crystal; case; method; remark; change in adsorption energy relative to the clean surface (positive = weaker binding) [eV]
CH3CH2OH* on Ir(111) with C5H5 preadsorbed at 1.9 nm⁻²; 1.61 nm² cell; r2SCAN+rVV10//rev-vdW-DF2; "the same calculation in rev-vdW-DF2 missed its lab check on clean surfaces; the layer has a lower arrangement that the search missed; the clean surface's cell may differ in width; it binds differently on the clean surface"; 0.14
CH3O* on Rh(111) with C5H5 preadsorbed at 1.9 nm⁻²; 1.57 nm² cell; rev-vdW-DF2; "this method missed its lab check on clean surfaces; the clean surface's cell may differ in width"; 0.16